r²SCAN gives AlFe5GeSi3 [R3m] an atomic volume of 10.6 Å³/atom.
r²SCAN gives FRhSe [P6_3mc] a B_0 of 40 GPa.
r2SCAN+rVV10 gives Cu2Ge2MoTe5 [P-1] a mass density of 6.62 g/cm³, an energy relative to competing phases of 83 meV per atom, an atomization energy per atom of 3.57 eV per atom and a Fermi-level density of states of 0.11 per eV per atom.
r2SCAN+rVV10 predicts that LiMoAsS [R3m] has a B_0 of 83 GPa.
r²SCAN gives As2Mn3 [P-3m1] a mass density of 5.62 g/cm³, an atomization energy per atom of 3.49 eV per atom and a Fermi-level density of states of 0.063 per eV per atom.
r²SCAN predicts that Bi6Ca5Cl6NiO12 [Pm] has an atomic volume of 18.7 Å³/atom.
r2SCAN+rVV10 gives BiHfO5Y [P2_12_12_1] a magnetic moment of 0.00 μ_B/atom.
r2SCAN+rVV10 predicts that the (211) face of Br4KTl [Pnma] has a surface energy of 0.14 J m-2.